Computed values

Within HSE06, copper germanium telluride [Imm2] is found to have a calculated band gap with spin-orbit coupling of 0.00 eV.
Within r2SCAN+rVV10, Cs3UNp2S6 [C2/m] is found to have a calculated band gap with spin-orbit coupling of 0.00 eV.
Within r2SCAN, Pt₁₅VMg₄ [P4/mmm] is found to have a calculated band gap with spin-orbit coupling of 0.00 eV.
NiFe₃Sb₁₂ [R-3] was studied in r2SCAN, where its calculated band gap with spin-orbit coupling equals 0.00 eV.